Calculated properties

We ran DFT-r2SCAN on a (100)-oriented MnAuZn2 surface (No. 119) (4.0 Å thick film) and found that its specific surface energy is 1.20 J m⁻².
We ran HSE06+D3 on an ultrathin sheet of WMoS3Te (No. 6) (layer count 2) and found that its calculated minimum direct band gap is 1.897 eV.
When CaLa2Ni2 (No. 65) is calculated with MACE-MPA-0 (machine-learned potential), the Hill-averaged shear modulus GH is 14.80 GPa, the E_Hill is 39.21 GPa, the ν_VRH is 0.324, the aggregate compressional wave velocity VP is 3.240 km s⁻¹, the transverse sound velocity vt of the polycrystalline aggregate is 1.652 km s⁻¹ and the Debye temperature from elastic constants is 184.5 K.
We ran PET-OMat-S+D3(BJ) (machine-learned potential) on a neutral Sn self-interstitial (Sn_i) in Sn3Sb4 (No. 215) (28-atom supercell, Sb-rich conditions) and found that its defect formation enthalpy ΔHf is 0.13 eV.
We ran DFT (LDA) on a (110)-oriented Zr3Cu4Al2 surface (No. 12) (7.6 Å thick film) (remark: doubtful: it includes the strain energy of another functional's geometry) and found that its specific surface energy is 2.00 J m⁻².
We ran DFT-r2SCAN on a (100)-oriented FeNbGe2 surface (No. 129) (7.2 Å thick film) and found that its magnetic moment per atom is 0.66 Bohr magnetons per atom.
We ran DFT-PBEsol on ScZrSi (P4/nmm) and found that its softest optical mode frequency at q = 0 (negative if unstable) is 146.9 cm^-1.
When Hf3B2Bi (No. 194) is calculated with DFT-r2SCAN, the lattice constant a is 3.486 Å and the unit cell dimension c is 20.03 Å.
When Ti2Ge (I4/mcm) is calculated with MACE-MPA-0 (machine-learned potential), the average volume per atom is 16.0 Å³ per atom.
When Ge incorporated on the Bi sublattice (Ge_Bi) in BiAlO3 (No. 99) (1-in-8 replacement) is calculated with TASK, the M_tot per cell is 0.998 μB and the maximum atom-resolved spin moment is 0.460 μB.
When a neutral In vacancy defect (Vac_In) (site 3 of 4) in In4Ga3As7 (No. 1) (28-atom host supercell) is calculated with DFT-HSE06, the calculated largest gap near EF is 0.445 eV and the calculated HOMO-LUMO gap is 0.000 eV.
When a (100)-oriented PtNi2 surface (No. 12) (7.7 Å thick film) is calculated with DFT-r2SCAN, the specific surface energy is 2.17 J m⁻².